Ti5NbIr6 (Immm)
functional: PBEsol
density of electronic states g(E) within roughly 0.4 eV on either side of the Fermi level: 0.607 states/eV per atom
polycrystalline shear modulus in the Voigt-Reuss-Hill approximation: 101.5 GPa
VRH-averaged elastic modulus E: 268.8 GPa
Poisson's ratio (Voigt–Reuss–Hill average): 0.324
polycrystalline longitudinal sound velocity: 5.284 km/s
aggregate shear-wave velocity V_S: 2.696 km/s

Li5CuO4(100) surface (C2/m, No. 12), d_slab = 6.7 Å
functional: r²SCAN
conduction band minimum below the vacuum level: 4.62 eV